First-principles data

Formula, Space group, Theory, Remark, K/G, Longitudinal wave velocity [km s⁻¹], Shear sound velocity [km s⁻¹], Average sound velocity [km s⁻¹], θD [K], Amorphous limit of the lattice thermal conductivity [W/m-K]
Ca3ZnO, Pm-3m, DFT-r2SCAN, "metallic, and in good metals electrons carry most of the heat", 1.67, 5.54, 3.20, 3.55, 376, 0.84
rock salt ErS, -, DFT-r2SCAN, "metallic, and in good metals electrons carry most of the heat", 2.17, 4.64, 2.48, 2.77, 303, 0.72
C4H14Al2N2O10P2, "P21/c, no. 14", r2SCAN+rVV10, -, 1.48, 5.69, 3.39, 3.76, 554, 1.7
Rb2TeSe2, "Cmc21, no. 36", r2SCAN+rVV10, -, 1.59, 2.77, 1.62, 1.80, 164, 0.32
Zr2NiSiP, "P63/mmc, no. 194", DFT-r2SCAN, "metallic, and in good metals electrons carry most of the heat", 1.99, 6.55, 3.60, 4.01, 468, 1.2
CuAgZn2, P4/mmm, DFT-r2SCAN, "metallic, and in good metals electrons carry most of the heat", 3.12, 4.36, 2.06, 2.32, 287, 0.81
La2Rh4Ge3P, "P-4m2, no. 115", DFT-r2SCAN, "metallic, and in good metals electrons carry most of the heat", 2.52, 5.04, 2.57, 2.88, 325, 0.82
W5Mo, "Cmmm, no. 65", DFT-r2SCAN, "metallic, and in good metals electrons carry most of the heat", 2.01, 5.42, 2.96, 3.31, 392, 1.0
CaLa2HfO6, "R3, no. 146", DFT-r2SCAN, -, 1.94, 5.41, 2.99, 3.33, 404, 1.0
Eu3Ga2As4, C2/c, r2SCAN+rVV10, -, 1.74, 3.77, 2.15, 2.39, 243, 0.52
antiperovskite Li3OBr, "Pm-3m, no. 221", DFT-r2SCAN, -, 1.33, 5.83, 3.57, 3.94, 508, 1.4
ScMn5Ga7, Imm2, DFT-r2SCAN, "metallic, and in good metals electrons carry most of the heat", 1.65, 4.60, 2.66, 2.95, 354, 0.89
C6H10CdCl4N2, P21/c, r2SCAN+rVV10, -, 3.09, 4.06, 1.93, 2.17, 283, 0.84
Tb2Al, "Pnma, no. 62", DFT-r2SCAN, "metallic, and in good metals electrons carry most of the heat", 1.89, 3.65, 2.03, 2.26, 226, 0.48
NbFeIrPt, "I-4m2, no. 119", DFT-r2SCAN, "metallic, and in good metals electrons carry most of the heat", 2.14, 5.22, 2.80, 3.12, 379, 1.0
La5Rh3Al2, "I213, no. 199", DFT-r2SCAN, "metallic, and in good metals electrons carry most of the heat", 3.67, 3.64, 1.63, 1.84, 186, 0.45
Lu4(Te4O10)(SO4)4, "P-1, no. 2", DFT-r2SCAN, -, 1.13, 3.56, 2.27, 2.50, 305, 0.76
C10H16N2S4, "P-1, no. 2", r2SCAN+rVV10, -, 2.58, 3.36, 1.70, 1.91, 263, 0.81
Ca3Pt2Ge4, "C2/m, no. 12", DFT-r2SCAN, "metallic, and in good metals electrons carry most of the heat", 1.99, 4.12, 2.26, 2.52, 272, 0.63
NaBa2Cu3S5, "C2/m, no. 12", DFT-r2SCAN, -, 2.15, 4.34, 2.32, 2.60, 279, 0.65
ScInMo2O8, "P-3m1, no. 164", r2SCAN+U, -, 2.05, 4.14, 2.25, 2.51, 286, 0.70
Pd6SiAs2, "P-62m, no. 189", DFT-r2SCAN, "metallic, and in good metals electrons carry most of the heat", 4.52, 4.62, 1.91, 2.16, 261, 0.77
C16H15, "P-1, no. 2", r2SCAN+rVV10, -, 2.70, 3.65, 1.82, 2.04, 296, 0.96
elpasolite Cs2NaLaCl6, Fm-3m, r2SCAN+rVV10, -, 1.91, 3.42, 1.90, 2.11, 197, 0.40